Computed values

Ca₂MgZn (P4/mmm, #123) by r2SCAN => wavelength (dip in reflectance) 610 nm, reflectance (dip in reflectance) 50 %
Sc2InTe4 (Cmcm) by r²SCAN+rVV10 => wavelength (dip in reflectance) 740 nm, reflectance (dip in reflectance) 38 %
LaMg₂RhSr (P4/mmm, #123) by r2SCAN => wavelength (dip in reflectance) 450 nm, reflectance (dip in reflectance) 41 %
CuK₂Te₂ (C2/m, #12) by r²SCAN+rVV10 => wavelength (dip in reflectance) 570 nm, reflectance (dip in reflectance) 6 %